| Crystal | Symmetry | Functional | Remark | Onset of direct absorption at 1 per μm [eV] | Calculated onset above band gap [eV] | Onset of direct absorption at 10 per μm [eV] | Direct absorption at 589 nm [per μm] | Efficiency of an ideal solar cell 0.5 μm thick by direct absorption [%] |
|---|---|---|---|---|---|---|---|---|
| Rb2KUBr6 | C2/m | r2SCAN+U shifted to the HSE06 gap | - | 3.18 | 0.31 | 3.36 | 0.00 | 2.6 |
| Sr2LaTaO6 | C2/m | r2SCAN shifted to the HSE06 gap | - | 5.59 | 0.45 | 5.92 | 0.00 | 0.0 |
| RbTl2InBr6 | R-3 | r2SCAN+rVV10 shifted to the HSE06 gap | - | 3.93 | 0.18 | 4.13 | 0.00 | 0.1 |
| Na2MnGaF8 | Cmmm | r2SCAN+U shifted to the HSE06 gap | - | 5.64 | 1.53 | 7.08 | 0.00 | 0.0 |
| C17H8Br2O3 | C2/c | r2SCAN+rVV10 shifted to the HSE06 gap | - | 3.05 | 0.13 | 3.15 | 0.00 | 4.2 |
| Tl2HCl3 | P-1 | r2SCAN+rVV10 shifted to the HSE06 gap | - | 4.34 | 0.08 | 4.80 | 0.00 | 0.0 |
| CsSb2F7 | C2/c | r2SCAN shifted to the HSE06 gap | - | 6.09 | 0.44 | 6.23 | 0.00 | 0.0 |
| CsSm(SeO3)2 | C2/c | r2SCAN shifted to the HSE06 gap | 4f levels left out | 5.57 | 0.12 | 5.63 | 0.00 | 0.0 |
| C28H28CoN2O6 | P-1 | r2SCAN+rVV10 shifted to the HSE06 gap | - | 3.25 | 0.38 | 3.42 | 0.00 | 2.8 |
| BaTmF5 | C2/c | r2SCAN shifted to the HSE06 gap | 4f levels left out | 9.78 | 0.13 | 10.19 | 0.00 | 0.0 |
| NaY(SeO3)2 | Pna2_1 | r2SCAN shifted to the HSE06 gap | - | 5.72 | 0.03 | 5.94 | 0.00 | 0.0 |
| FrCrV2O7 | P2/c | r2SCAN+U shifted to the HSE06 gap | - | 3.40 | 0.26 | 3.51 | 0.00 | 1.7 |
| La2TeO6 | P2_12_12_1 | r2SCAN shifted to the HSE06 gap | - | 5.41 | 0.39 | 5.96 | 0.00 | 0.0 |
| NdMoReO8 | P2_1/c | r2SCAN shifted to the HSE06 gap | 4f levels left out | 5.04 | 0.09 | 5.43 | 0.00 | 0.0 |
| Cs2Be2O3 | P2_1/c | r2SCAN shifted to the HSE06 gap | - | 5.06 | 0.30 | 6.34 | 0.00 | 0.0 |
| CoGa2Br6Cl2 | C2/m | r2SCAN+U+rVV10 shifted to the HSE06 gap | - | 3.88 | 0.13 | 5.16 | 0.00 | 0.1 |
| CsAuF6 | R-3 | r2SCAN shifted to the HSE06 gap | - | 4.67 | 0.07 | 5.88 | 0.00 | 0.0 |
| Na2GaAlS4 | I-4 | r2SCAN shifted to the HSE06 gap | - | 4.39 | 0.11 | 5.02 | 0.00 | 0.0 |
| Na5Hf2F13 | C2/m | r2SCAN shifted to the HSE06 gap | - | 9.44 | 0.42 | 9.73 | 0.00 | 0.0 |
| C6H8N2O6 | C2/c | r2SCAN+rVV10 shifted to the HSE06 gap | - | 4.63 | 0.03 | 4.94 | 0.00 | 0.0 |
| Na2PaNpO6 | P2_1/c | r2SCAN shifted to the HSE06 gap | - | 3.14 | 0.02 | 5.21 | 0.00 | 2.8 |
| SrAl2O4 | Pnma | r2SCAN shifted to the HSE06 gap | - | 6.84 | 0.59 | 7.65 | 0.00 | 0.0 |
| LiY3SiS7 | P6_3 | r2SCAN shifted to the HSE06 gap | - | 3.51 | 0.26 | 3.87 | 0.00 | 1.2 |
| K3TlF4 | I4/mmm | r2SCAN shifted to the HSE06 gap+SOC | - | 4.64 | 0.01 | 4.79 | 0.00 | 0.0 |